According to HSE06+D3(BJ), HfSnSe2Te2 (P-3m1, trigonal) has a C33 of 53.15 GPa, a C44 of 17.75 GPa and a Poisson's ratio νH in the Hill approximation of 0.233.
At the GGA-PBEsol level, TiNbWN3 (P-6) shows a C33 of 860.8 GPa, a C44 of 250.3 GPa, a Poisson's ratio νH in the Hill approximation of 0.206, a polycrystalline longitudinal sound velocity of 8.240 km s⁻¹, a transverse wave speed cT in a polycrystalline solid of 5.014 km s⁻¹ and a Debye temperature (elastic) of 765.6 K.
At the GGA-PBEsol level, CsRbK2OI2 (I4mm) shows a C33 of 22.43 GPa, a C44 of 2.20 GPa and a Poisson's ratio νH in the Hill approximation of 0.308.
At the GGA-PBEsol level, AlB5N6 (R3) shows a C33 of 718.6 GPa, a C44 of 247.1 GPa, a Poisson's ratio νH in the Hill approximation of 0.184, a Vickers hardness predicted by an empirical model of 40.56 GPa, a polycrystalline longitudinal sound velocity of 14.13 km s⁻¹ and a transverse wave speed cT in a polycrystalline solid of 8.797 km s⁻¹.
At the GGA-PBEsol level, W4Nb3 (R-3m, rhombohedral) shows a C33 of 364.7 GPa, a C44 of 118.2 GPa, a Poisson's ratio νH in the Hill approximation of 0.323, a polycrystalline longitudinal sound velocity of 5.197 km s⁻¹, a transverse wave speed cT in a polycrystalline solid of 2.656 km s⁻¹ and a Debye temperature (elastic) of 348.9 K.
According to HSE06 hybrid DFT, Sr4PBiO (I4mm) has a C33 of 78.38 GPa, a C44 of 26.90 GPa, a Poisson's ratio νH in the Hill approximation of 0.224, a polycrystalline longitudinal sound velocity of 4.104 km s⁻¹, a transverse wave speed cT in a polycrystalline solid of 2.449 km s⁻¹ and a Debye temperature (elastic) of 261.6 K.
According to GGA-PBEsol, Nb4ZnAlC2 (P-6m2, hexagonal) has a C33 of 267.7 GPa, a C44 of 107.1 GPa, a Poisson's ratio νH in the Hill approximation of 0.251, a polycrystalline longitudinal sound velocity of 6.696 km s⁻¹, a transverse wave speed cT in a polycrystalline solid of 3.860 km s⁻¹ and a Debye temperature (elastic) of 525.3 K.
According to GGA-PBEsol, ScZrRuCu (P4mm, tetragonal) has a C33 of 176.7 GPa, a C44 of 53.34 GPa, a direction-averaged ωp of 4.898 eV, a basal-plane Drude plasma energy ħω_p of 4.872 eV, an intraband plasma energy for polarisation parallel to the c axis of 4.948 eV and a bulk resistivity × MFP, directional mean of 9.381 10⁻¹⁶ Ω m².
According to GGA-PBEsol, Mg2CdHg4S7 (R3m, rhombohedral) has a C33 of 89.86 GPa, a C44 of 14.33 GPa, a Poisson's ratio νH in the Hill approximation of 0.373, a polycrystalline longitudinal sound velocity of 3.755 km s⁻¹, a transverse wave speed cT in a polycrystalline solid of 1.692 km s⁻¹ and a Debye temperature (elastic) of 195.7 K.
At the HISS level, YCo2NiB (P4/mmm, tetragonal) (remark: doubtful: a missing or small moment may come from starting with too little spin, or none) shows a C33 of 379.4 GPa and a C44 of 51.68 GPa.
According to GGA-PBEsol, IrNiSi4 (P4/mmm, tetragonal) has a C33 of 241.3 GPa, a C44 of 81.84 GPa, a Poisson's ratio νH in the Hill approximation of 0.365, a polycrystalline longitudinal sound velocity of 5.961 km s⁻¹, a transverse wave speed cT in a polycrystalline solid of 2.752 km s⁻¹ and a Debye temperature (elastic) of 382.1 K.
According to GGA-PBEsol, Sc4YAl3N8 (R3m) has a C33 of 475.6 GPa, a C44 of 142.1 GPa, a Poisson's ratio νH in the Hill approximation of 0.225, a polycrystalline longitudinal sound velocity of 9.492 km s⁻¹, a transverse wave speed cT in a polycrystalline solid of 5.657 km s⁻¹ and a Debye temperature (elastic) of 852.1 K.
According to GGA-PBEsol, SrCaLa2Rh (P4/mmm, tetragonal) has a C33 of 54.49 GPa, a C44 of 13.27 GPa, a direction-averaged ωp of 2.732 eV, a basal-plane Drude plasma energy ħω_p of 2.885 eV, an intraband plasma energy for polarisation parallel to the c axis of 2.397 eV and a bulk resistivity × MFP, directional mean of 22.71 10⁻¹⁶ Ω m².
At the GGA-PBEsol level, ZrTa2Ti3 (P4/mmm) shows a C33 of 163.7 GPa, a C44 of 31.40 GPa, a direction-averaged ωp of 4.496 eV, a basal-plane Drude plasma energy ħω_p of 4.737 eV, an intraband plasma energy for polarisation parallel to the c axis of 3.969 eV and a bulk resistivity × MFP, directional mean of 7.538 10⁻¹⁶ Ω m².
At the GGA-PBEsol level, CaAg5Mg (I-4m2, tetragonal) shows a C33 of 141.6 GPa, a C44 of 19.60 GPa, a Poisson's ratio νH in the Hill approximation of 0.350, a polycrystalline longitudinal sound velocity of 3.870 km s⁻¹, a transverse wave speed cT in a polycrystalline solid of 1.860 km s⁻¹ and a Debye temperature (elastic) of 232.6 K.
According to GGA-PBEsol, ZnSnSeO6 (P312, trigonal) has a C33 of 174.4 GPa, a C44 of 24.36 GPa, a Poisson's ratio νH in the Hill approximation of 0.355, a polycrystalline longitudinal sound velocity of 5.718 km s⁻¹, a transverse wave speed cT in a polycrystalline solid of 2.713 km s⁻¹ and a Debye temperature (elastic) of 408.1 K.
According to GGA-PBEsol, Sc2CuAl3 (R-3m, rhombohedral) has a C33 of 203.2 GPa, a C44 of 62.52 GPa, a direction-averaged ωp of 4.602 eV, a basal-plane Drude plasma energy ħω_p of 4.454 eV, an intraband plasma energy for polarisation parallel to the c axis of 4.886 eV and a bulk resistivity × MFP, directional mean of 10.88 10⁻¹⁶ Ω m².
At the GGA-PBEsol level, MoNiCu2 (P4mm) shows a C33 of 262.4 GPa, a C44 of 131.4 GPa, a direction-averaged ωp of 5.571 eV, a basal-plane Drude plasma energy ħω_p of 6.274 eV, an intraband plasma energy for polarisation parallel to the c axis of 3.792 eV and a bulk resistivity × MFP, directional mean of 8.646 10⁻¹⁶ Ω m².
According to GGA-PBEsol, K2NaAuO (P4/mmm, tetragonal) has a C33 of 59.23 GPa, a C44 of 13.91 GPa, a Poisson's ratio νH in the Hill approximation of 0.251, a polycrystalline longitudinal sound velocity of 3.265 km s⁻¹, a transverse wave speed cT in a polycrystalline solid of 1.883 km s⁻¹ and a Debye temperature (elastic) of 213.4 K.
At the GGA-PBEsol level, Pb5S2Se3 (I4/mmm) shows a C33 of 142.0 GPa, a C44 of 18.03 GPa, a Poisson's ratio νH in the Hill approximation of 0.266, a polycrystalline longitudinal sound velocity of 3.463 km s⁻¹, a transverse wave speed cT in a polycrystalline solid of 1.956 km s⁻¹ and a Debye temperature (elastic) of 214.9 K.
According to GGA-PBEsol, W2TiAl (P42/mmc, tetragonal) has a C33 of 343.4 GPa, a C44 of 80.47 GPa, a Poisson's ratio νH in the Hill approximation of 0.314, a polycrystalline longitudinal sound velocity of 5.292 km s⁻¹, a transverse wave speed cT in a polycrystalline solid of 2.756 km s⁻¹ and a Debye temperature (elastic) of 369.9 K.
According to HSE06 hybrid DFT, Ru5Ni (P4/mmm, tetragonal) has a C33 of 456.6 GPa, a C44 of 245.9 GPa, a Poisson's ratio νH in the Hill approximation of 0.256, a polycrystalline longitudinal sound velocity of 6.906 km s⁻¹, a transverse wave speed cT in a polycrystalline solid of 3.957 km s⁻¹ and a Debye temperature (elastic) of 558.9 K.
According to GGA-PBEsol, Sc3PtZn3Si2 (P-62m, hexagonal) has a C33 of 167.0 GPa, a C44 of 85.65 GPa, a Poisson's ratio νH in the Hill approximation of 0.285, a polycrystalline longitudinal sound velocity of 5.429 km s⁻¹, a transverse wave speed cT in a polycrystalline solid of 2.977 km s⁻¹ and a Debye temperature (elastic) of 388.7 K.
At the GGA-PBEsol level, LaRu2Si2B (P4/mmm, tetragonal) shows a C33 of 317.7 GPa, a C44 of 85.39 GPa, a direction-averaged ωp of 3.945 eV, a basal-plane Drude plasma energy ħω_p of 3.376 eV, an intraband plasma energy for polarisation parallel to the c axis of 4.889 eV and a bulk resistivity × MFP, directional mean of 16.46 10⁻¹⁶ Ω m².